Computed values

Task: estimate the B3LYP-D4/C-PCM with 12 explicit outer waters result for [Te(C6H5O7)(OH)4]⁻ dissolved in water (octahedral, singlet, ligand bound by 1 alcohol O and 1 carboxyl O, protonated at carboxyl O; ligand, in any protonation state: citrate).
Answer: mean bond length from Te to the ligand's alcohol O 1.998 Å, mean bond length from Te to the ligand's carboxyl O 2.063 Å, mean bond length from Te to hydroxide 1.945 Å, number of hydrogen bonds donated to the outer waters 3 and number of hydrogen bonds accepted from the outer waters 7